Relaxed structures from a DFT study of the reaction CH* → C* + H* on Si-terminated tetragonal WSi2(112) precovered with 12.1 O per nm²

They can include metastable forms and reference structures, such as a clean host or a free molecule. Learned potentials proposed many of the starting structures, and made any amorphous part.

A slab (O15Si60W24), relaxed in rev-vdW-DF2 with the first 48 atoms held:
99
Lattice="12.8777 0 0 -3.2607 9.6582 0 0 0 25" pbc="T T F"
Si 3.079 3.092 6
Si 9.518 3.092 6
Si -0.154 6.311 6
Si 6.285 6.311 6
Si 3.051 9.531 6
Si 9.49 9.531 6
Si 5.51 2.3 6.67
Si 11.949 2.3 6.67
Si 2.276 5.519 6.67
Si 8.715 5.519 6.67
Si -0.957 8.739 6.67
Si 5.482 8.739 6.67
W 1.479 1.485 7.322
W 7.918 1.485 7.322
W 4.685 4.705 7.322
W 11.124 4.705 7.322
W 1.451 7.924 7.322
W 7.89 7.924 7.322
Si 3.887 0.671 7.973
Si 10.326 0.671 7.973
Si 0.654 3.89 7.973
Si 7.093 3.89 7.973
Si 3.86 7.109 7.973
Si 10.299 7.109 7.973
Si 3.085 3.098 8.643
Si 9.524 3.098 8.643
Si -0.148 6.317 8.643
Si 6.29 6.317 8.643
Si 3.057 9.537 8.643
Si 9.496 9.537 8.643
W 5.493 2.283 9.294
W 11.932 2.283 9.294
W 2.26 5.503 9.294
W 8.699 5.503 9.294
W -0.973 8.722 9.294
W 5.465 8.722 9.294
Si 1.462 1.468 9.946
Si 7.901 1.468 9.946
Si 4.668 4.688 9.946
Si 11.107 4.688 9.946
Si 1.435 7.907 9.946
Si 7.874 7.907 9.946
Si 3.893 0.676 10.616
Si 10.332 0.676 10.616
Si 0.66 3.896 10.616
Si 7.099 3.896 10.616
Si 3.866 7.115 10.616
Si 10.304 7.115 10.616
W 3.078 3.098 11.223
W 9.524 3.09 11.187
W -0.153 6.299 11.19
W 6.28 6.324 11.229
W 3.057 9.537 11.207
W 9.507 9.529 11.204
Si 11.876 2.255 11.999
Si 2.179 5.428 12.045
Si 8.682 5.568 12.02
Si -0.976 8.768 12.003
Si 5.5 2.372 12.056
Si 5.4 8.688 12.139
Si 11.231 4.713 12.539
Si 1.482 7.978 12.528
Si 1.597 1.512 12.578
Si 8.049 1.51 12.56
Si 4.825 4.811 12.642
Si 7.998 7.966 12.579
W 3.979 0.683 13.125
W 10.394 7.082 13.127
W 10.386 0.653 13.176
W 7.226 3.904 13.19
W 3.681 7.088 13.229
W 0.615 3.788 13.257
O 9.166 3.837 14.471
O -0.621 7.123 14.498
O 5.94 0.632 14.618
Si 2.325 5.438 14.612
Si -2.888 8.927 14.637
Si 11.975 2.234 14.699
Si 3.748 2.524 14.716
O 12.082 0.476 14.768
O 2.621 3.756 14.866
Si -0.124 8.742 14.9
Si 6.53 2.223 14.971
Si 9.392 2.224 15.013
Si 9.815 5.398 14.966
Si -0.249 5.505 14.992
Si 7.067 5.484 15.149
Si 2.696 8.666 15.11
Si 4.777 7.322 15.307
O -1.586 9.282 15.602
O 5.067 2.795 15.691
O 1.194 5.743 15.825
O 7.942 1.967 15.864
O 10.804 2.44 15.908
O -1.662 5.214 15.859
O 8.486 5.783 15.929
O 1.209 8.549 15.885
O 6.046 6.524 15.964
O 3.922 8.344 16.286
